DFT results

With DFT-r2SCAN, we obtain for GaY₃S₆ (#36) a square root of the per-axis mean-square displacement (MSD) of Y at 0 K of 0.040 Å, a square root of the per-axis mean-square displacement (MSD) of Ga at 0 K of 0.043 Å and a square root of the per-axis mean-square displacement (MSD) of S at 0 K of 0.051 Å.